Computed values

Formula	Space group	System	Theory	Remark	Result
rhombohedral ZnInGaO4	R3m, #160	Rh dopant on a Zn site	DFT-r2SCAN	-	shortest Rh–O bond length, q = +3 1.85 angstrom; displacement of Rh from the lattice site in charge state +3 0.19 angstrom; shortest Rh–O bond length, q = +2 1.92 angstrom; displacement of Rh from the lattice site in charge state +2 0.21 angstrom; shortest Rh–O bond length, q = +1 2.03 angstrom; displacement of Rh from the lattice site in charge state +1 0.17 angstrom
tetragonal NbAs	I4_1md, #109	substrate-free layer, 1.77 nm thick, parallel to the (001) plane, 12 atomic layers, unlike faces with the top one Nb-terminated	DFT-r2SCAN	not checked against measurements; magnetic here, unlike the bulk, perhaps spuriously	per-atom excess energy E_exc vs. bulk (0 K) 0.246 eV per atom; surface excess energy based on nominal area at 0 K 1.97 J m⁻²
wurtzite AlN with Be on 16.7% of the cation sites and Zr on 16.7% of the cation sites	-	stress-free, one quasi-random Al32Be8Zr8N48 cell, single domain	DFT-HSE06	not checked against measurements	stiffness tensor element c11 302 GPa; stiffness tensor element c12 136 GPa; stiffness tensor element c13 128 GPa; stiffness tensor element c33 267 GPa; stiffness tensor element c44 108 GPa
(101) face of alpha-cristobalite SiO2 carrying 4.9 hydroxyls per square nanometre as single silanols	-	C atom (in a molecule with no bond to the surface; bonded to 3 H and N; one of 3 alike) of intact adsorbed NMe3, coverage 0.61 per nm²	HSE06 ΔSCF on r2SCAN+rVV10 geometries	its lab check passed, but had no case like this	C 1s BE (vs. E_vac of the adsorbate-free surface, one-point calibration to experiment) 291.61 eV
MoOI2 adsorbed on the Mo(110) surface	-	-	detailed balance with unit sticking on optB88-vdW//rev-vdW-DF2	the same calculation in rev-vdW-DF2 missed its lab check on binding energies; some starts fell apart, so it may be short-lived	common logarithm of the desorption rate coefficient k_des in s⁻¹ at 200 °C -45.2; common logarithm of the desorption rate coefficient k_des in s⁻¹ at 300 °C -34.0; common logarithm of the desorption rate coefficient k_des in s⁻¹ at 400 °C -26.2
NaTl-type LiZn	Fd-3m	r2SCAN structure	LAK + Boltzmann transport with a constant relaxation time	the same calculation in r2SCAN missed its lab check on Hall coefficients for a constant mean free path	normal Hall coefficient at 295 K (low field, negative for n-type conduction) 0.816 ×10⁻¹⁰ m³/C
the gas-phase reaction Al(OMe)3 → AlH(OMe)2 + HCHO	-	-	PBE0-D3(BJ)	not checked against measurements; the saddle lies below the separated products	ΔH‡ (298 K), one step 195.7 kJ mol⁻¹; single-step entropy of activation, ΔS‡, at 298 K and 1 bar 7 J/(mol K)
C2H5_ads → CH3CH_ads + H_ads on aluminum-terminated Al3Ta(110)	-	-	rev-vdW-DF2	this method missed its lab check	transition-state energy relative to the adsorbed reactant 1.56 eV
single Ni atom on suspended 1H-MoS2 monolayer with a nearest opposite-face pair of S vacancies at 2% biaxial tension	-	-	HSE06+rVV10 on r2SCAN+rVV10 geometries	not checked against measurements; the top is a crossing of two electronic states	out-of-plane migration barrier through the layer from the landing site 1.36 eV
P21/c HfO2 co-doped with 12.5% Al and 6.25% Ti on the cation sublattice, charge-compensated by vacancies on 3.12% of O sites	-	stress-free, one quasi-random Hf26Al4Ti2O62 cell	DFT-PBEsol	not checked against measurements	orientationally averaged ε_∞ 4.86
interstitial hydrogen in amorphous indium gallium zinc oxide (In:Ga:Zn = 1:2:1)	-	32 sampled sites that can trap electrons, Fermi level at the conduction band minimum	HISS	a learned potential made the glass	proportion of sites with equilibrium charge state +1 81 %; proportion of sites with equilibrium charge state -1 19 %
beta-SiC	-	Ga dopant on a Si site	DFT-r2SCAN	-	N_unpaired (q = 0) 1; N_unpaired (q = -1) 0.0